Computed values

formula & space group & system & functional & remark & result \\
\hline
CsRb$_{2}$LaF$_{6}$ & C2/m & - & DFT (PBEsol) & - & compression modulus 25 GPa \\
MoN & P3m1 & S dopant on a N site, 1 in 18 & r²SCAN+D3(BJ) & - & electronic DOS in a window of about ±0.4 eV centered on the Fermi energy 0.522 states/eV per atom \\
Sc$_{2}$MnRh$_{3}$ (010) & Cmmm & 13.1 Å film & hybrid DFT (HSE06) & - & electronic DOS in a window of about ±0.2 eV centered on the Fermi energy 0.294 states/eV per atom; spin polarisation near the Fermi level 0.53 %; maximum local spin moment 4.210 μB \\
Cs$_{2}$MgZnTl$_{2}$F$_{8}$ & Amm2 & - & r²SCAN+D3(BJ) & doubtful: it includes the strain energy of another functional's geometry & enthalpy of mixing ΔH$_{mix}$ from the I4mm end members CsMgTlF$_{4}$ and CsZnTlF$_{4}$ 0.845 meV/atom \\